With r²SCAN, we obtain for an O atom (bonded to 1 In and 3 Zn; 3.03 Å from the defect) at an O vacancy holding two H (charge 0; as two H on metals; the missing O was bonded to 1 In and 3 Zn; nearest metals Zn at 1.9 Å, Zn at 2.1 Å, Zn at 2.2 Å, In at 2.3 Å and Zn at 3.0 Å) in non-crystalline In-Zn oxide of metal composition In:Zn = 1:3 (remark: not checked against measurements; a learned potential made the glass; with the core hole its sign may differ) an initial-state O 1s core-level binding energy shift relative to the O average in the defect-free film of 0.20 eV and an initial-state O 1s core-level binding energy shift relative to the same atom in the defect-free structure of 0.05 eV.